Calculated properties

formula & symmetry & method & result \\
\hline
trigonal indium tellurate & P321, #150 & HSE06+D3 & calculated band gap 3.35 eV \\
rhombohedral PbLiBr₃ & R3c, #161 & r2SCAN+rVV10 & density 5.25 g/cm³; energy above competing phases 26 meV/atom; cohesive energy 3.12 eV/atom \\
rhombohedral AcLiTe₂ & R-3m, #166 & r2SCAN+rVV10 & density 6.02 g/cm³; energy above competing phases 57 meV/atom; cohesive energy 4.19 eV/atom \\
Si: silicon with 3 H added, structure e30463 & - & PBEsol & energy from the start -0.05 eV \\